Calculated properties

Formula; Symmetry; System; measured; Method; Result
AlB2-type CrB2; -; -; formation enthalpy -31 kcal/mol (C32, hexagonal); r2SCAN meta-GGA; formation enthalpy -0.35 eV atom⁻¹
Ga1 N3 Sn1 Sr2; P21/c; -; -; r2SCAN meta-GGA; net spin moment 0.00 μB per atom
Si1 Sn3; P21/c; -; -; r2SCAN meta-GGA; "volumetric mass density 5.04 g/cc; formation energy with respect to competing phases 66 meV per atom; cohesion energy 3.55 eV atom⁻¹; electronic DOS g(EF) 0.01 per eV per atom"
C1 Ga2; C2; -; -; r²SCAN+rVV10; formation enthalpy 0.03 eV atom⁻¹
Ga1 Na1 Se2; I4/mcm; -; -; DD-r²SCANH with spin-orbit coupling; theoretical band-gap energy 3.03 eV
Mg4 P1 S4 Sc1; I4/m; -; -; r2SCAN meta-GGA; net spin moment 0.00 μB per atom
O9 V7; R3c; -; -; r²SCAN+U; "volumetric mass density 5.06 g/cc; formation energy with respect to competing phases 30 meV per atom"
chalcopyrite ZnSnP2; I-42d; -; formation enthalpy -86.6 kJ/mol, or -0.224 eV/atom; r2SCAN meta-GGA; formation enthalpy -0.28 eV atom⁻¹
F2 O3 Si2; R-3m; -; -; HSE06 hybrid DFT; theoretical direct band gap 7.75 eV
As2 O8 Sr3; R-3m; -; -; r2SCAN meta-GGA; incompressibility 92 GPa
As1 Au1 Ca1(10-12) surface; P63/mmc; -; -; r²SCAN+rVV10; γ_surf 0.90 J/m^2
K8MnGa4Al3O16(OH)4; P1; (001) surface, no spin; -; r2SCAN meta-GGA; γ_surf 0.14 J/m^2
O2 W1; Pnma; -; -; r²SCAN+U; "maximum magnetic moment on an individual atom 0.98 μB; Js 0.59 T; energy of the lowest non-ferromagnetic order relative to the ferromagnetic state 14.9 meV per magnetic atom"
Fe2 Sn13; P-1; -; -; r2SCAN meta-GGA; formation enthalpy 0.20 eV atom⁻¹
O3 Th1 V1; Pnma; -; -; r²SCAN+U; theoretical band-gap energy 2.16 eV
Ag1 F5 Fe2 O1(101) surface; Pmma; -; -; r²SCAN+U; ionization energy 6.92 eV